Computed values

Compound	System	Method	Remark	Result
am-Ga2O3	Ga atom (bonded to 4 O; 3.78 Å from the defect) at an O vacancy (charge +2; the missing O was bonded to 2 Ga; nearest metals Ga at 2.5 Å, Ga at 2.9 Å, Ga at 3.2 Å, Ga at 3.4 Å and Ga at 3.6 Å)	DFT-r2SCAN	such values missed their lab check; a learned potential made the glass; includes a lasting rearrangement of the glass	C_Q(⁷¹Ga) -17.5 MHz; quadrupolar asymmetry 0.35
AlN(10-10) (clean surface)	surface Al atom (bonded to 3 N, and to F of the adsorbate; 0.2 Å below the adsorbate-free surface's top heavy atom; one of 2 alike) beside intact adsorbed hexafluoroacetylacetone (enol), adsorbate coverage of 1.08 per nm²	PBEsol ΔSCF on r2SCAN+rVV10 geometries	its lab check passed, but had no case like this; at best metastable, as a reacted form is lower	Al 2p3/2 BE shift from the substrate signal 0.76 eV
amorphous In-Ga-Zn oxide (In:Ga:Zn = 1:4:1)	O atom (bonded to 2 In, 1 Ga and 1 Zn at 1.94 to 2.17 Å), defect-free, quenched sample 4	DFT-r2SCAN	such values missed their lab check; a learned potential made the glass	¹⁷O C_Q -2.98 MHz; quadrupolar asymmetry 0.55
amorphous InGaZnO_x (In/Ga/Zn molar ratio 5/1/3)	Zn atom (bonded to 4 O; 2.54 Å from the defect) at interstitial H (charge -1; as a hydroxyl; nearest metals Zn at 2.5 Å, Zn at 2.8 Å, In at 2.8 Å, In at 2.8 Å and Zn at 2.8 Å)	DFT-r2SCAN	not checked against measurements; a learned potential made the glass; it may ionize in a larger cell; metals trap two of the electrons, and in HSE06 such forms are almost never as stable as charge +1; includes a lasting rearrangement of the glass; without the cell's charged background, about 0.2 eV higher per unit of positive charge; with the core hole its sign may differ	initial-state Zn 1s core-level shift (CLS) from the mean Zn binding energy in the defect-free film 0.26 eV; Zn 1s binding energy shift in the initial-state approximation, relative to the same atom without the defect 0.08 eV
clean Cu(100)	ordered monolayer of the phosphonic acid C6H6F9O3P (R-PO(OH)2 → RPO3H* + ½ H2, R = 1H,1H,2H,2H-perfluorohexyl), 3.16 molecules/nm², 1 per cell	BEEF-vdW on rev-vdW-DF2 geometries	not checked against measurements	monolayer formation energy per molecule from the uncoated substrate and the vapor (negative values favorable) -1.56 eV; work function of the bare surface 4.73 eV
cleavage of the Si–C bond in Si(CH3)(OH)2-CH3, a molecular model of low-k organosilicate glass, by aqueous HF	reactants plus 3 explicit H2O, etchant conc. 1 M, dissociative mechanism	r2SCAN-D4/SMD//B3LYP-D4	this method missed its lab check	effective activation Gibbs energy at 25 °C (maximum rise above the lowest preceding minimum, reactants included) 145.9 kJ mol⁻¹; lg(k/s⁻¹) per bond from Eyring theory at 25 °C and c(etchant) = 1 mol/L -12.8
reaction Ta(N(CH3)2)5(NH)* + H* → Ta(N(CH3)2)4(NH)* + HN(CH3)2* on N-terminated ε-TaN(10-11)	-	r2SCAN+rVV10//rev-vdW-DF2	this method puts whole depositions too far uphill	reaction energy at infinite separation of the adsorbed species -1.87 eV
adsorbate-free Si(001)-(2x1)	gain peak (mostly the Si-H stretch of SiH bonded to B, C and two Si) in the infrared difference spectrum (after less before, reacting groups only, field normal to the surface, 20 cm-1 line width) of the step BH3(g) → BH2* + H* (at the two atoms of one dimer (bare Si and bare C)), cell covering 2.4 square nanometres	r2SCAN+rVV10	not checked against measurements; the product may have lower forms	per-cell gain in infrared absorption intensity, given as that of one equally tall line 12 km/mol
the gas-phase ion-pair formation e⁻ + BCl3(thf) → BCl3⁻ + THF⁺ + e⁻	thf: tetrahydrofuran	CCSD(T)//ωB97X-D3(BJ)	not checked against measurements	thermochemical threshold Eth(0 K) 9.70 eV
gaseous Ni(OH)(dmamp)⁺	doublet, cation of: (1-dimethylamino-2-methyl-2-propoxo)(hydroxo)nickel	B2GP-PLYP-D3(BJ)//ωB97X-D3(BJ)	spin-contaminated	ΔE_elec (quartet − doublet) 0.23 eV
amorphous InGaZnO_x (In/Ga/Zn molar ratio 2/3/1)	O atom (bonded to 1 In and 2 Ga; 3.50 Å from the defect) at an O vacancy with one H 2.9 Å away (charge -1; as H on metal; the missing O was bonded to 2 In and 2 Ga; the metals nearest to the vacant site are Zn at 0.9 Å, In at 2.2 Å, In at 2.4 Å, Ga at 2.6 Å and Zn at 3.4 Å)	DFT-r2SCAN	not checked against measurements; a learned potential made the glass; metals trap two of the electrons, and in HSE06 such forms are almost never as stable as charge +1; without the cell's charged background, about 0.2 eV higher per unit of positive charge; with the core hole its sign may differ	initial-state O 1s core-level shift (CLS) from the mean O binding energy in the defect-free film 0.27 eV; O 1s binding energy shift in the initial-state approximation, relative to the same atom without the defect 0.26 eV
θ-CuAl2(001)/WC-type TaN(0001) coincidence interface with Al and Ta terminations respectively, Si on an Al site	substitution at the most open Al site, coverage one solute per 1.08 nm², 3 and 15 surface cells matched, relative rotation 15°, TaN strained 0.1% and -3.7%	DFT-r2SCAN	not checked against measurements; an idealized interface, with no sites tried inside the TaN	energy change on moving the solute from a substitutional site in bulk CuAl2 to the segregation site -0.11 eV
trimethylchlorosilane adsorbed on clean TaC(100)	molecularly adsorbed at 0.78 per nm²	rev-vdW-DF2	at best metastable, as a reacted form is lower in r2SCAN+rVV10	shortest Cl-Ta bond length between adsorbate and surface 2.83 Å
SiH4* + F* ⟶ SiH3* + HF* over the Si-terminated tetragonal-phase MoSi2(112) slab precovered with 16.9 F atoms per nm²	1.24 nm² of surface per periodic cell	rev-vdW-DF2	the layer has a lower arrangement that the search missed; the surface itself rearranges; the layer rearranges into a lower form than its reference; may include a further rebuilding of the surface; the barrier may be too low, as DFT didn't follow the whole path	r(Si···H) of the scissile bond in the transition structure 2.00 Å; d(H–F) at the transition state for the incipient bond 1.07 Å; rigid-slab imaginary frequency at the first-order saddle point, given as a positive number 388 1/cm; Bader charge on the adsorbate in the transition state (net) -0.06 e; ZPE difference between transition state and initial state -0.14 eV
Zr_Sn-doped Zn2SnO4 (P4122) at 12.5% site fraction, 1.5×10²¹ Zr/cm³	periodic arrangement of neutral dopant atoms, cell size and shape as in the undoped r2SCAN bulk	DFT-r2SCAN	not checked against measurements	mean normal strain (εxx + εyy + εzz)/3 on freeing the cell 0.089 %; relative change in lattice parameter c on relaxing the cell 0.047 %; strain normal to the c axis if the cell were allowed to relax 0.110 %; (Δa/a)/N_dopant 0.58 Å3; computed bandgap shift caused solely by the dopants' lattice strain -0.010 eV
aniline adsorbed on 4H-SiC(000-1), with one H on each top C atom	molecularly adsorbed at 1.02 per nm²	r2SCAN+rVV10	-	energy cost of deforming the surface to its adsorbed geometry 0.00 eV; molecular deformation energy on adsorption 0.00 eV; interaction energy of the deformed adsorbate and surface -0.51 eV; nonlocal dispersion contribution to the adsorption energy -0.37 eV